crystal, symmetry, case, method, remark, largest single-site spin moment (m_max) [μ_B]
Ti5Ag3, P4/mmm, -, DFT-PBEsol, doubtful, 0.544
Fe2P2O7, C2/m, -, PBE0, -, 3.522
LaMnC2, P41, -, DFT-HSE06, -, 3.382
BaEuCu2Se2F2, P4mm, under biaxial strain of +2% in the (001) plane, DFT-HSE06, -, 6.719